{"compound": "ZnAu2Sc2Mg3", "space_group": "P-4m2", "method": "hybrid DFT (HSE06)", "density of states within about 0.4 eV of the Fermi level [states/eV per atom]": 0.411}
{"compound": "GaAl5Cu2Ir8", "space_group": "Amm2", "method": "hybrid DFT (HSE06)", "density of states within about 0.4 eV of the Fermi level [states/eV per atom]": 0.225, "energy of mixing from Ir4CuGa3 and Ir4CuAl3 in the I4/mmm structure [meV/atom]": 3.059}
{"compound": "LaNiO3", "space_group": "Imma", "system": "Mg substituting for Ni, 1 in 8", "method": "BEEF-vdW", "density of states within about 0.4 eV of the Fermi level [states/eV per atom]": 0.241, "spin polarisation near the Fermi level [%]": -12.77}
{"compound": "Fe4TaHf", "space_group": "F-43m", "method": "rev-vdW-DF2", "density of states within about 0.4 eV of the Fermi level [states/eV per atom]": 1.127, "spin polarisation near the Fermi level [%]": -19.81, "largest spin moment on one atom [μB]": 1.586}
{"compound": "In2Pt3", "space_group": "P63/mmc", "system": "Lu_In (site 1 of 3), 1 in every 16 substituted", "method": "DFT (r2SCAN)", "density of states within about 0.4 eV of the Fermi level [states/eV per atom]": 0.207}
{"compound": "Sc8Se7N", "space_group": "I4/mmm", "system": "far pair", "method": "HSEsol", "density of states within about 0.4 eV of the Fermi level [states/eV per atom]": 0.417}
{"compound": "SnGa6Ag", "space_group": "P4/mmm", "method": "hybrid DFT (HSE06)", "density of states within about 0.4 eV of the Fermi level [states/eV per atom]": 0.348}
{"compound": "Sn4Si4C3Ge5", "space_group": "P1", "system": "Bi_Ge (site 1 of 5), 1 in every 10 substituted", "method": "OFR2", "density of states within about 0.4 eV of the Fermi level [states/eV per atom]": 0.154}
{"compound": "Co4RhNb", "space_group": "F-43m", "method": "DFT (r2SCAN)", "density of states within about 0.4 eV of the Fermi level [states/eV per atom]": 1.025, "spin polarisation near the Fermi level [%]": -60.48, "largest spin moment on one atom [μB]": 1.778}
{"compound": "AlInLa", "space_group": "P31m", "method": "HISS", "density of states within about 0.4 eV of the Fermi level [states/eV per atom]": 0.455}
{"compound": "SnAlTiPbO6", "space_group": "Pm", "method": "N12", "density of states within about 0.4 eV of the Fermi level [states/eV per atom]": 0.218, "highest zone-centre vibration of the computed cell [cm⁻¹]": 804.6}
{"compound": "L12 Pt3Co", "system": "vanadium replacing Co, 1 in every 8 substituted", "method": "DFT (PBEsol)", "remark": "doubtful", "density of states within about 0.4 eV of the Fermi level [states/eV per atom]": 1.324, "spin polarisation near the Fermi level [%]": -41.01, "net spin moment of the cell [μB]": 18.61, "largest spin moment on one atom [μB]": 1.990}